ωB97M-V//ωB97X-D3(BJ) gives SiH(CH₃)₃ + BH₃ → SiH₂(CH₃)₂ + BH₂CH₃ (gas-phase ligand exchange) a transmission coefficient κ (Eckart tunneling, highest TS, 100 °C) of 1, a transmission coefficient κ (Eckart tunneling, highest TS, 200 °C) of 1, a transmission coefficient κ (Eckart tunneling, highest TS, 300 °C) of 1 and a transmission coefficient κ (Eckart tunneling, highest TS, 400 °C) of 1.
ωB97M-V//ωB97X-D3(BJ) predicts that the abstraction MoCl₅(g) + CH₃(g) → MoCl₄(g) + CH₃Cl(g) has a transmission coefficient κ (Eckart tunneling, highest TS, 100 °C) of 1, a transmission coefficient κ (Eckart tunneling, highest TS, 200 °C) of 1, a transmission coefficient κ (Eckart tunneling, highest TS, 300 °C) of 1 and a transmission coefficient κ (Eckart tunneling, highest TS, 400 °C) of 1.
ωB97M-V//ωB97X-D3(BJ) predicts that the gas-phase ligand exchange BBr3 + AlH3 → BHBr2 + AlH2Br has a transmission coefficient κ (Eckart tunneling, highest TS, 100 °C) of 1, a transmission coefficient κ (Eckart tunneling, highest TS, 200 °C) of 1, a transmission coefficient κ (Eckart tunneling, highest TS, 300 °C) of 1 and a transmission coefficient κ (Eckart tunneling, highest TS, 400 °C) of 1.
ωB97M-V//ωB97X-D3(BJ) gives the gas-phase reaction WF6 + SiH3OSiOSiH3 → W(SiF(OSiH3)2)F5 (second reactant: a molecular model of a twofold Si, which is a silylene; surface modeled: silica) a transmission coefficient κ (Eckart tunneling, highest TS, 100 °C) of 1, a transmission coefficient κ (Eckart tunneling, highest TS, 200 °C) of 1, a transmission coefficient κ (Eckart tunneling, highest TS, 300 °C) of 1 and a transmission coefficient κ (Eckart tunneling, highest TS, 400 °C) of 1.